CoSc(BO3)2 [R-3] by HSE06 hybrid DFT => calculated least direct gap 4.28 eV
Ag$_2$CdSnSe$_4$ [Pmn2$_1$] by HSE06 hybrid DFT => calculated least direct gap 0.79 eV